At the r2SCAN level, Sr3CaSb2O9 (P21/c) shows a Sb–O nearest-neighbor distance of 1.93 Å, a Ca–O nearest-neighbor distance of 2.25 Å and a Sr–O nearest-neighbor distance of 2.48 Å.
At the r2SCAN level, ordered Mg0.5Zn0.5Ga2 (P-1, triclinic) shows a Zn–Ga nearest-neighbor distance of 2.52 Å, a nearest-neighbour Ga–Ga distance of 2.57 Å and a Mg–Ga nearest-neighbor distance of 2.73 Å.